Compound; Case; Method; Isotropic ¹³C hyperfine coupling constant [MHz]; b(¹³C) (where A∥ = a + 2b) [MHz]; ∫(ρ↑ − ρ↓) dV over the atom's Voronoi cell [electrons]
3C-SiC; Co_Si, 3C polytype, charge -2, spin 3/2, about Td symmetry, nucleus: C with 4 Si at 1.88 to 1.89 Å, 5.66 Å from the atom with the most spin, mean of 4 alike; HSE06; 0.38; 0.09; 0.001
cubic diamond (C); substitutional vanadium, charge 0, spin 1/2, about D2d symmetry, nucleus: C with 4 C at 1.54 to 1.56 Å, 2.97 Å from the atom with the most spin, mean of 4 alike; DD-PBE0 on HSE06 geometries; -1.19; 0.70; -0.001